Calculated properties

Pt3Se2 in R32 by r2SCAN meta-GGA → reflectivity (450 nm) 51 %, reflectivity (550 nm) 53 %, reflectivity (633 nm) 59 %, reflectivity (650 nm) 59 %
Rh4ScY2Ge3 in P-4m2, no. 115 by r2SCAN meta-GGA → reflectivity (450 nm) 51 %, reflectivity (550 nm) 48 %, reflectivity (633 nm) 47 %, reflectivity (650 nm) 46 %
Sn3Rh4Mg in I4/mmm, no. 139 by r2SCAN meta-GGA → reflectivity (450 nm) 45 %, reflectivity (550 nm) 47 %, reflectivity (633 nm) 46 %, reflectivity (650 nm) 46 %
AgPd3Sr2As4 in P-4m2, no. 115 by r2SCAN meta-GGA → reflectivity (450 nm) 21 %, reflectivity (550 nm) 52 %, reflectivity (633 nm) 62 %, reflectivity (650 nm) 64 %
BaSrBiF2 in I4mm by r2SCAN+rVV10 → reflectivity (450 nm) 9 %, reflectivity (550 nm) 43 %, reflectivity (633 nm) 60 %, reflectivity (650 nm) 61 %
ZnAuPdY in R3m, no. 160 by r2SCAN meta-GGA → reflectivity (450 nm) 44 %, reflectivity (550 nm) 62 %, reflectivity (633 nm) 69 %, reflectivity (650 nm) 70 %
CoZrBN in P4/nmm, no. 129 by r2SCAN meta-GGA → reflectivity (450 nm) 48 %, reflectivity (550 nm) 45 %, reflectivity (633 nm) 47 %, reflectivity (650 nm) 46 %
Al3Ca in P6_3/mmc, no. 194 by r2SCAN meta-GGA → reflectivity (450 nm) 66 %, reflectivity (550 nm) 66 %, reflectivity (633 nm) 65 %, reflectivity (650 nm) 66 %
WNb2Zr in P4/mmm, no. 123 by r2SCAN meta-GGA → reflectivity (450 nm) 56 %, reflectivity (550 nm) 57 %, reflectivity (633 nm) 62 %, reflectivity (650 nm) 62 %
Fe3Ga in Pm-3n by r2SCAN meta-GGA → reflectivity (450 nm) 52 %, reflectivity (550 nm) 60 %, reflectivity (633 nm) 63 %, reflectivity (650 nm) 63 %
ordered Hf0.75Ti0.25P in P3m1, no. 156 by r2SCAN meta-GGA → reflectivity (450 nm) 42 %, reflectivity (550 nm) 50 %, reflectivity (633 nm) 54 %, reflectivity (650 nm) 54 %
ordered Hg0.5Zn0.5F3 in P-1, no. 2 by r2SCAN meta-GGA → reflectivity (450 nm) 12 %, reflectivity (550 nm) 27 %, reflectivity (633 nm) 24 %, reflectivity (650 nm) 21 %
Ho2InGe2 in P4/mbm by r2SCAN meta-GGA → reflectivity (450 nm) 53 %, reflectivity (550 nm) 50 %, reflectivity (633 nm) 59 %, reflectivity (650 nm) 59 %
Sn4Ga3CuSr2 in P-4m2, no. 115 by r2SCAN meta-GGA → reflectivity (450 nm) 58 %, reflectivity (550 nm) 61 %, reflectivity (633 nm) 61 %, reflectivity (650 nm) 60 %
Ni2Ge3 in Pnma by r2SCAN meta-GGA → reflectivity (450 nm) 55 %, reflectivity (550 nm) 55 %, reflectivity (633 nm) 57 %, reflectivity (650 nm) 57 %
CaLi2 in Fd-3m, no. 227 by r2SCAN meta-GGA → reflectivity (450 nm) 83 %, reflectivity (550 nm) 88 %, reflectivity (633 nm) 89 %, reflectivity (650 nm) 89 %
Sc2HfNi in Cmcm by r2SCAN meta-GGA → reflectivity (450 nm) 50 %, reflectivity (550 nm) 51 %, reflectivity (633 nm) 52 %, reflectivity (650 nm) 53 %
Zn3CuPd2 in P4/mmm, no. 123 by r2SCAN meta-GGA → reflectivity (450 nm) 51 %, reflectivity (550 nm) 66 %, reflectivity (633 nm) 77 %, reflectivity (650 nm) 79 %
HgRu2Lu3 in P4/mmm, no. 123 by r2SCAN meta-GGA → reflectivity (450 nm) 42 %, reflectivity (550 nm) 45 %, reflectivity (633 nm) 48 %, reflectivity (650 nm) 49 %
Fe2ZrB2 in I4/mmm, no. 139 by r2SCAN meta-GGA → reflectivity (450 nm) 52 %, reflectivity (550 nm) 53 %, reflectivity (633 nm) 56 %, reflectivity (650 nm) 57 %
Au6Sn2Ge in C2/m by r2SCAN meta-GGA → reflectivity (450 nm) 68 %, reflectivity (550 nm) 71 %, reflectivity (633 nm) 73 %, reflectivity (650 nm) 73 %
Y2PO in Pmmn by r2SCAN meta-GGA → reflectivity (450 nm) 25 %, reflectivity (550 nm) 26 %, reflectivity (633 nm) 20 %, reflectivity (650 nm) 20 %
hexagonal Cu5Yb in P6/mmm, no. 191 by r2SCAN meta-GGA → reflectivity (450 nm) 57 %, reflectivity (550 nm) 65 %, reflectivity (633 nm) 70 %, reflectivity (650 nm) 73 %
YBaB12 in P4/mmm, no. 123 by r2SCAN meta-GGA → reflectivity (450 nm) 28 %, reflectivity (550 nm) 22 %, reflectivity (633 nm) 14 %, reflectivity (650 nm) 13 %
I-type Ir2YbSi2 by r2SCAN meta-GGA → reflectivity (450 nm) 41 %, reflectivity (550 nm) 46 %, reflectivity (633 nm) 51 %, reflectivity (650 nm) 52 %
NiZr3P2 in Pnma, no. 62 by r2SCAN meta-GGA → reflectivity (450 nm) 46 %, reflectivity (550 nm) 49 %, reflectivity (633 nm) 49 %, reflectivity (650 nm) 50 %
BiTaTi in P4/nmm, no. 129 by r2SCAN+rVV10 → reflectivity (450 nm) 49 %, reflectivity (550 nm) 43 %, reflectivity (633 nm) 45 %, reflectivity (650 nm) 49 %
Nb3MoRu2 in Cmmm by r2SCAN meta-GGA → reflectivity (450 nm) 61 %, reflectivity (550 nm) 64 %, reflectivity (633 nm) 62 %, reflectivity (650 nm) 62 %
InPt2Ge in Pbcm, no. 57 by r2SCAN meta-GGA → reflectivity (450 nm) 52 %, reflectivity (550 nm) 52 %, reflectivity (633 nm) 56 %, reflectivity (650 nm) 56 %
LaPdP in I41md by r2SCAN meta-GGA → reflectivity (450 nm) 40 %, reflectivity (550 nm) 45 %, reflectivity (633 nm) 42 %, reflectivity (650 nm) 41 %
Al12Ag7Ca2 in P-6, no. 174 by r2SCAN meta-GGA → reflectivity (450 nm) 70 %, reflectivity (550 nm) 68 %, reflectivity (633 nm) 65 %, reflectivity (650 nm) 65 %
Sc6C2PS3 in C2/m, no. 12 by r2SCAN meta-GGA → reflectivity (450 nm) 36 %, reflectivity (550 nm) 38 %, reflectivity (633 nm) 37 %, reflectivity (650 nm) 36 %